[revTPSS] Na2Al2SiSb (P4mm) (remark: doubtful): density of states within about 0.2 eV of the Fermi level = 0.301 states/eV per atom
[PBE+rVV10L] B2 NiAl: density of states within about 0.2 eV of the Fermi level = 0.422 states/eV per atom, mean Fermi velocity = 6.943 10⁵ m/s
[WC] cubic NbN, P = 5 GPa (remark: doubtful): density of states within about 0.2 eV of the Fermi level = 0.444 states/eV per atom
[rev-vdW-DF2] ScAlCO (R3m), P = 20 GPa (remark: doubtful): density of states within about 0.2 eV of the Fermi level = 0.094 states/eV per atom
[PBEsol] Hg3Bi2 (P-3m1) (remark: doubtful): density of states within about 0.2 eV of the Fermi level = 0.494 states/eV per atom
[PBEsol] Ge4S4Te3Se, sheet: density of states within about 0.2 eV of the Fermi level = 0.440 states/eV per atom
[PBE] HfNbCN (R3m): density of states within about 0.2 eV of the Fermi level = 0.326 states/eV per atom, mean Fermi velocity = 6.779 10⁵ m/s
[PBEsol] Pt2ZnAg (P4/mmm), -2% (001) biaxial strain (remark: doubtful): density of states within about 0.2 eV of the Fermi level = 0.536 states/eV per atom, mean Fermi velocity = 5.116 10⁵ m/s, energy relative to the unstrained cell = 8.326 meV/atom